Q: What does DFT-r2SCAN give for La3PdZn [C2/m, No. 12]?
A: The calculated VBM–CBM gap is 0.00 eV.

Task: estimate the DFT-HSE06 result for Tl3Mg2VF9 [P-3m1].
Answer: calculated VBM–CBM gap 2.90 eV

Q: What does DFT-HSE06 give for TlSrFeCl5 [C2/c, No. 15]?
A: The calculated VBM–CBM gap is 3.60 eV.

Task: estimate the DFT-HSE06 result for La4Ge3S12 [R3c, No. 161].
Answer: calculated VBM–CBM gap 3.01 eV